At the r2SCAN on r2SCAN+rVV10 geometries level, a surface Al atom (bonded to 9 Al, and to Mo of the adsorbate; 0.1 Å below the adsorbate-free surface's top heavy atom) beside the adsorbed product of the step MoO2Cl2 → MoO2Cl* + Cl* on bare Al(111) (coverage 0.91 per nm²) (remark: not fully relaxed in its magnetic state; the product may have lower forms) shows a Bader charge of Al (ground state) of 0.49 e and a Bader charge of Al (with the core hole, counting its charge) of -1.25 e.

According to DD-RSH-CAM, a substitutional Ni impurity at the C site (NiC) in 4H-carborundum (P6_3mc) (lattice site of multiplicity 2 and Wyckoff letter a, bonded to 4 Si, bond lengths averaging 1.89 Å) has a distance from the Ni atom to its nearest neighbour, Si (charge -1) of 2.05 Å, a displacement of the Ni atom from the lattice site (charge -1) of 0.29 Å, a distance from the Ni atom to its nearest neighbour, Si (charge -2) of 2.02 Å and a displacement of the Ni atom from the lattice site (charge -2) of 0.34 Å.

At the r2SCAN level, N migration by the vacancy mechanism in HfO2 (Pca21) (path: the lowest for long-range travel along one line, on O's site, paired with a vacancy of O, charge -1) (remark: a change of spin could lower the barrier; a rival form or path lies close; not checked against measurements) shows a migration volume (positive if pressure raises the barrier) of 2.7 Å³, a slope of the migration barrier with tensile biaxial strain in the (001) plane of 40 meV/% and a slope of the migration barrier with tensile strain under uniaxial stress along [100] of 22 meV/%.

According to ωB97M-V/C-PCM//B3LYP-D4, the aqueous cleavage of the Si-O bond of Si(OH)F2-OSiH3 (a cluster model of SiO2) by water (helped by HF) (3 further explicit waters, etchant at 1 mol/L, associative path) (remark: this method missed its lab check) has a Gibbs energy barrier at 25 °C (largest rise from the reactants or any minimum reached first) of 62.3 kJ/mol and a log10 of the Eyring rate per bond in s⁻¹ (25 °C, 1 mol/L of etchant) of 1.9.

At the r2SCAN level, Mg on a lattice site (MgSi) in elemental silicon (N↑ − N↓ equivalent to 2 μB at q = 0 and 1 μB at q = -1) (remark: the spin is unsure; such values missed their lab check) shows a relaxation energy (charge 0, from the geometry of charge -1) of 0.07 eV, a Huang Rhys factor (charge 0, from the geometry of charge -1) of 3.4, an effective phonon energy (charge 0, along the 0/-1 configuration coordinate) of 21 meV, a relaxation energy (charge -1, from the geometry of charge 0) of 0.06 eV, a Huang Rhys factor (charge -1, from the geometry of charge 0) of 2.2 and an effective phonon energy (charge -1, along the 0/-1 configuration coordinate) of 25 meV.

According to transition-state theory on ωB97M-V//r2SCAN+rVV10, (cyclopentadienyl)tris(dimethylamido)hafnium adsorbed on a full inhibitor layer of trimethoxy(phenyl)silane (bound by SiPh(OMe)3 + H* → SiC8H11O2* + CH4O; 2.1 per nm²) on amorphous SiO2 with 4.1 OH per nm² (1.45 nm² cell) (remark: not checked against measurements; one patch of a glass that a learned potential made; the slab has a lower form; with estimated vibrations) has a Arrhenius activation energy of molecular desorption (250 °C) of 0.76 eV, a log10 of the rate constant of molecular desorption in s⁻¹ (150 °C) of 10.0, a log10 of the rate constant of molecular desorption in s⁻¹ (250 °C) of 11.8 and a log10 of the rate constant of molecular desorption in s⁻¹ (350 °C) of 12.9.

According to r2SCAN, a pair of O atoms occupying interstitial sites in copper (Fm-3m) (108-atom host supercell, solutes separated by 2.54 Å, 2 host atoms adjacent to both, 6 copper atoms around each oxygen) (remark: not checked against measurements) has a binding energy (positive if they attract) of 0.344 eV.

At the PBEsol (partly with r2SCAN force constants) + T-matrix and Boltzmann transport level, an interstitial Cu atom (Cu(i)) in magnesium monoxide (net charge +1 per defect, number density 1 x 10^20/cm^3, scattering by free charge carriers excluded) (remark: the same calculation in r2SCAN missed its lab check on dopants that give free carriers; the defect's scattering is probably a little low; may not be converged in the phonon mesh; rough, as an atom is too loosely held to be harmonic) shows a reduction of the lattice thermal conductivity at 300 K of 39 % and an added thermal resistivity at 300 K of 12 m K/kW.

According to optB88-vdW//rev-vdW-DF2, AlH(Me-amd)* on Al–Rh-terminated RhAl(110) (Me-amd: N,N'-dimethylacetamidinate) (remark: the same calculation in rev-vdW-DF2 missed its lab check) has a formation energy (against Al(s), CH4(g), NH3(g) and H2(g)) of 0.97 eV.

At the RPBE level, diffusion of the Ti vacancy along the coincidence interface of C54 TiSi2(001) with Si-terminated 3C-SiC(111) (surface cells 3:7, twist θ = 10.7°, ε(SiC) = 1.6% and 1%, a < b < c) (remark: the same calculation in r2SCAN missed its lab check; an idealized interface; may depend on the cell's width) shows a migration barrier (along [110]) of 3.17 eV, a migration barrier (in the plane, perpendicular to [110]) of 3.17 eV, a migration barrier in the easiest direction minus the bulk's of -0.40 eV and a migration barrier in the easiest direction minus the bulk's, plus the segregation energy of -2.32 eV.

At the r2SCAN level, IrTiSi (Pnma) (lattice constants ordered as b < a < c) shows a lattice constant a of 6.258 Å, a lattice constant b of 3.850 Å and a lattice constant c of 7.200 Å.

According to RPBE//rev-vdW-DF2, MoBr4 (g) + 4 SiH(CH3)3 (g) = Mo (s) + 4 SiBr(CH3)3 (g) + 2 H2 (g) (remark: this method missed its lab check, putting depositions too far uphill) has an electronic reaction energy of -2.45 eV, a reaction free energy with each gas at 1 bar (200 °C) of -2.76 eV, a reaction free energy with each gas at 1 bar (300 °C) of -2.81 eV and a reaction free energy with each gas at 1 bar (400 °C) of -2.87 eV.

According to PBEsol, polar orthorhombic (Pca2_1) ZrO2, Gd on 6.25% of cation sites, Ge on 3.12% of cation sites, compensating O vacancies on 1.56% of O sites (fully relaxed, one Zr29Gd2GeO63 SQS, lowest unconstrained polarization switching pathway found for 32 f.u.) (remark: not checked against measurements; its saddle is one of uniform reversal) has a switching barrier of 23.9 meV per formula unit.

At the rev-vdW-DF2//r2SCAN+rVV10 level, N2O bound to hydroxylated monoclinic ZrO2(-111), areal density of bridging OH 4.5/nm² (non-dissociative adsorption, θ = 0.75 nm⁻²) (remark: not checked against measurements) shows an adsorption energy (negative if bound) of -0.36 eV.

At the optB88-vdW//rev-vdW-DF2 level, the reaction Ir(EtCp)(cod)(g) + 15 HCOOH(g) → Ir(s) + 30 CO(g) + 51/2 H2(g) (cod: 1,5-cyclooctadiene) (remark: this method missed its lab check, putting depositions too far uphill) shows an electronic reaction energy of 34.99 eV, a reaction free energy with each gas at 1 bar (200 °C) of 1.96 eV, a reaction free energy with each gas at 1 bar (300 °C) of -3.54 eV and a reaction free energy with each gas at 1 bar (400 °C) of -9.08 eV.

According to ωB97M-V//ωB97X-D3(BJ), gaseous In(OH2) (name: aquaindium) has a change in the cation's energy on relaxing from the neutral's geometry of -0.05 eV.

At the optB88-vdW//rev-vdW-DF2 level, loss of one F atom from adsorbed SiF3I to the surface, forming SiF2I* and F*, on Si-terminated TiSi2 (C54) (111) (remark: the same calculation in rev-vdW-DF2 missed its lab check; a lower path, on which other bonds change too, may exist; only an estimate, as no saddle converged) shows an activation barrier from the adsorbed reactant of 0.79 eV and an energy of the transition state relative to the gas-phase reactant of 0.37 eV.

At the ωB97M-V/SMD//B3LYP-D4 level, Ge-H cleavage in GeH(GeH3)2-H by F⁻ (Ge cluster model, aqueous) (1 further explicit water, etchant at 1 mol/L, direct path with no adduct) (remark: this method missed its lab check; with so few waters the separated reactants lie too high, so the etchant seems too reactive; ωB97M-V's barriers for Ge and SiGe are far above those from measured etch rates) shows a Gibbs energy barrier at 25 °C (largest rise from the reactants or any minimum reached first) of 149.4 kJ/mol, a log10 of the Eyring rate per bond in s⁻¹ (25 °C, 1 mol/L of etchant) of -13.4 and a log10 of the second-order Eyring rate constant per bond in L mol⁻¹ s⁻¹ (25 °C, dilute limit) of -13.4.

At the rev-vdW-DF2 level, an ordered monolayer of the phosphonic acid C7H9O3P (R-PO(OH)2 → RPO3H* + H*, R = benzyl, H* on a surface anion) on bare wurtzite ZnO(10-10) (2.39 molecules/nm², 2 per cell) (remark: this kind of calculation missed its lab check; such changes were mostly too negative; protons moved, so the layer isn't quite the equation's product) shows a change in work function on coating (the step in the vacuum level, with no band bending) of -0.62 eV.

At the ωB97M(2)//PBE0-D3(BJ) level, the gas-phase reaction AlMe3 + H2S → AlMe2(SH) + CH4 (remark: not checked against measurements) shows a reaction enthalpy at 298 K of -122.2 kJ/mol.

According to scalar-relativistic r2SCAN, the isolated neutral Ti–Nb diatomic system (lowest electronic state found, unrestricted calculation) has a net number of unpaired spins (0.6 Å apart) of 1, a net number of unpaired spins (0.7 Å apart) of 1, a net number of unpaired spins (0.8 Å apart) of 1, a net number of unpaired spins (0.9 Å apart) of 1, a net number of unpaired spins (1 Å apart) of 1 and a net number of unpaired spins (1.1 Å apart) of 1.

According to PBEsol ΔSCF on r2SCAN+rVV10 geometries, an Al atom (bonded to 2 C and Cl, and to N of the surface) of intact adsorbed AlMe2Cl on clean AlN(10-10) slab (surface coverage 1.08 nm⁻²) (remark: not checked against measurements; at best metastable, as a reacted form is lower) has a core-level Al 2p3/2 binding-energy shift (relative to Al bonded to 2 C and Cl in gaseous AlMe2Cl) of -1.01 eV.

At the optB88-vdW//rev-vdW-DF2 level, the surface reaction CHCHCHCHC_ads → CHCHCHCH_ads + C_ads on Si-terminated MoSi2(112) in the tetragonal phase (remark: the same calculation in rev-vdW-DF2 missed its lab check; the surface itself rearranges; the barrier may be too low, as DFT didn't follow the whole path; the saddle is mainly another motion than the bond's breaking) shows an activation barrier from the adsorbed reactant of 2.30 eV.

According to rev-vdW-DF2, an ordered monolayer of the phosphonic acid C11H23O3P (R-PO(OH)2 → RPO3H* + ½ H2, R = undec-10-enyl) on clean Co(0001) (4.76 molecules/nm², 1 per cell) (remark: not checked against measurements) has a reaction energy per molecule (from the uncoated surface and the gas, negative if favourable) of -2.52 eV, a reaction energy per area (from the uncoated surface and the gas, negative if favourable) of -12.0 eV/nm² and a work function of the uncoated surface of 5.23 eV.